We ran BEEF-vdW on orthorhombic Rh₃Ru₂OsBa₃P₆ [F222, orthorhombic] (remark: doubtful: it includes the strain energy of another functional's geometry) and found that its enthalpy of mixing ΔH_mix from the I4̄m2 end members BaRuRhP₂ and BaOsRhP₂ is -1.715 meV atom⁻¹.